compound  space group  system  theory  remark  result
HfZrO$_2$  P321  -  optB88-vdW  -  electronic DOS in a window of about ±0.4 eV centered on the Fermi energy 0.068 states/eV per atom; ΔE$_{mix}$ vs. P-62m ZrO and P-62m HfO 2.188 meV atom⁻¹
Cu$_3$Ag$_3$O$_2$  P1  -  r2SCAN meta-GGA  -  electronic DOS in a window of about ±0.4 eV centered on the Fermi energy 0.259 states/eV per atom; highest zone-center phonon frequency of the computed cell 474.9 1/cm; ΔE$_{mix}$ vs. P-31m Ag$_3$O and P-31m Cu$_3$O 25.80 meV atom⁻¹
NbAg$_2$Au$_2$  Cm  -  HSE06 hybrid DFT  -  electronic DOS in a window of about ±0.4 eV centered on the Fermi energy 0.557 states/eV per atom; Voigt–Reuss–Hill shear modulus 36.49 GPa; Young's modulus (Voigt–Reuss–Hill average) 100.9 GPa; highest zone-center phonon frequency of the computed cell 182.3 1/cm; ΔE$_{mix}$ vs. I4/m NbAu$_4$ and I4/m NbAg$_4$ -53.94 meV atom⁻¹; isotropic Poisson ratio (VRH) 0.383
Cu2SnSb  P-6m2  -  HISS+SOC  -  electronic DOS in a window of about ±0.4 eV centered on the Fermi energy 0.302 states/eV per atom
Ti$_6$Mn$_3$Tl$_2$In  Cmmm  -  DFT (PBEsol)  doubtful: it relaxed to a cell whose proportions differ from the given one's by over 8%  electronic DOS in a window of about ±0.4 eV centered on the Fermi energy 0.645 states/eV per atom; Voigt–Reuss–Hill shear modulus 50.65 GPa; Young's modulus (Voigt–Reuss–Hill average) 134.4 GPa; highest zone-center phonon frequency of the computed cell 301.6 1/cm; ΔE$_{mix}$ vs. P4/mmm Ti$_2$MnIn and P4/mmm Ti$_2$MnTl -0.264 meV atom⁻¹; isotropic Poisson ratio (VRH) 0.327
Si$_4$GeC$_3$  Cm  -  DFT-LDA  -  electronic DOS in a window of about ±0.4 eV centered on the Fermi energy 0.166 states/eV per atom
Nb$_3$Ru$_6$InGa$_2$  Immm  -  optB88-vdW  -  electronic DOS in a window of about ±0.4 eV centered on the Fermi energy 0.182 states/eV per atom
Cu$_2$Al$_3$  P-3m1  -  HSE06 hybrid DFT  -  electronic DOS in a window of about ±0.4 eV centered on the Fermi energy 0.205 states/eV per atom; highest zone-center phonon frequency of the computed cell 351.8 1/cm
Sb2AsP9  P1  -  rVV10  -  electronic DOS in a window of about ±0.4 eV centered on the Fermi energy 0.217 states/eV per atom; highest zone-center phonon frequency of the computed cell 396.4 1/cm; ΔE$_{mix}$ vs. Pm AsP$_3$ and Pm SbP$_3$ 4.557 meV atom⁻¹
Heusler NbRu2Ga  Fm-3m  -  optB88-vdW  -  electronic DOS in a window of about ±0.4 eV centered on the Fermi energy 0.137 states/eV per atom
Rb$_2$PdCuCl$_6$  Fm-3m  -  r2SCAN meta-GGA  -  electronic DOS in a window of about ±0.4 eV centered on the Fermi energy 0.236 states/eV per atom; highest zone-center phonon frequency of the computed cell 279.3 1/cm
Ag$_3$Sn  Pm-3m  -  optB88-vdW  -  electronic DOS in a window of about ±0.4 eV centered on the Fermi energy 0.327 states/eV per atom
PbTiAlSnO6  Pm  -  r2SCAN meta-GGA  -  electronic DOS in a window of about ±0.4 eV centered on the Fermi energy 0.203 states/eV per atom
Sr$_4$CoAu  P4/mmm  -  r2SCAN meta-GGA  -  electronic DOS in a window of about ±0.4 eV centered on the Fermi energy 0.810 states/eV per atom; highest spin moment of any atom 1.821 μB
niobium monocarbide  Amm2  -  HSE06 hybrid DFT  -  electronic DOS in a window of about ±0.4 eV centered on the Fermi energy 0.606 states/eV per atom; highest zone-center phonon frequency of the computed cell 555.0 1/cm
Y$_6$Sb$_3$Te$_2$Se  C2/m  -  DFT (PBEsol)  -  electronic DOS in a window of about ±0.4 eV centered on the Fermi energy 0.384 states/eV per atom
Nb$_{11}$Os  Immm  at a pressure of 12 GPa  DFT (PBEsol)  -  electronic DOS in a window of about ±0.4 eV centered on the Fermi energy 0.996 states/eV per atom
TaNb$_2$N$_3$  P4/mmm  -  r2SCAN+SOC  -  electronic DOS in a window of about ±0.4 eV centered on the Fermi energy 0.647 states/eV per atom
Sc$_2$ZrPdPt$_2$  C2/c  (001) biaxial strain, ε = -1%  DFT-LDA  -  electronic DOS in a window of about ±0.4 eV centered on the Fermi energy 0.552 states/eV per atom
Ni$_2$CuAl$_3$  P2/m  -  HSE06 hybrid DFT  -  electronic DOS in a window of about ±0.4 eV centered on the Fermi energy 0.233 states/eV per atom
Sr$_3$CaAg$_8$  Cm  -  DFT (PBEsol)  -  electronic DOS in a window of about ±0.4 eV centered on the Fermi energy 0.381 states/eV per atom; Voigt–Reuss–Hill shear modulus 19.64 GPa; Young's modulus (Voigt–Reuss–Hill average) 52.37 GPa; highest zone-center phonon frequency of the computed cell 158.0 1/cm; ΔE$_{mix}$ vs. Imma CaAg$_2$ and Imma SrAg$_2$ 4.404 meV atom⁻¹; isotropic Poisson ratio (VRH) 0.334
K$_4$Pb$_2$Bi$_3$Sb  Cm  -  r2SCAN meta-GGA  -  electronic DOS in a window of about ±0.4 eV centered on the Fermi energy 0.425 states/eV per atom; highest zone-center phonon frequency of the computed cell 142.1 1/cm; ΔE$_{mix}$ vs. Ibam K$_2$PbSb$_2$ and Ibam K$_2$PbBi$_2$ 0.504 meV atom⁻¹
hexagonal divanadium nitride  -  -  HSE06 hybrid DFT  -  electronic DOS in a window of about ±0.4 eV centered on the Fermi energy 0.374 states/eV per atom; highest zone-center phonon frequency of the computed cell 699.1 1/cm
Hf$_6$TeSe$_3$  Amm2  -  rVV10  -  electronic DOS in a window of about ±0.4 eV centered on the Fermi energy 0.462 states/eV per atom; Voigt–Reuss–Hill shear modulus 37.36 GPa; Young's modulus (Voigt–Reuss–Hill average) 91.59 GPa; highest zone-center phonon frequency of the computed cell 196.1 1/cm; ΔE$_{mix}$ vs. I4/mmm Hf$_3$Te$_2$ and I4/mmm Hf$_3$Se$_2$ 6.014 meV atom⁻¹; isotropic Poisson ratio (VRH) 0.226